Simulation summary

At the DFT-r2SCAN level, Cl<sub>O</sub>-Sc<sub>Zr</sub> in baddeleyite (ZrO<sub>2</sub>) (O site (3 × Zr, 2.05–2.16 Å), q = +2) (remark: such values missed their lab check, which had only other elements) shows an initial-state Zr 3d BE shift vs. pristine bulk (one atom, 2.9 Å from defect center) of 0.47 eV, an initial-state Zr 3d BE shift vs. pristine bulk (one atom, 3.1 Å from defect center) of 0.53 eV and an initial-state Zr 3d BE shift vs. pristine bulk (one atom, 3.8 Å from defect center) of 0.55 eV.